formula & space group & method & result \\
\hline
Ga$_2$AlSbTe$_6$ & Cm & r²SCAN+rVV10 & ρ 5.23 g/cm³; energy relative to competing phases 51 meV atom⁻¹; atomization energy per atom 3.07 eV atom⁻¹ \\
NaSrCd2GeBi & P21/m & r²SCAN+rVV10 & formation energy from the elements -0.44 eV atom⁻¹ \\
YMgNi$_4$ & F$\bar{4}$3m & DFT (r2SCAN) & average volume per atom 13.9 Å^3/atom \\
(0001)-oriented Rb$_3$TlAt$_4$ surface & R$\bar{3}$m & r²SCAN+rVV10 & surface energy γ 0.24 J m⁻² \\